Calculated properties

r2SCAN run on low-density a-InGaZnO4 model with ρ = 5.53 g·cm⁻³, O atom (bonded to 2 In and 2 Zn at 1.94 to 2.36 Å), pristine, quenched model 8 (remark: such values missed their lab check; a learned potential made the glass) finished: quadrupole coupling C_Q of ¹⁷O = 1.23 MHz, field-gradient asymmetry η = 0.51